DFT results

compound; symmetry; theory; computed Eg (direct) [eV]
BeSiN2; P-4m2; DFT (r2SCAN); 4.23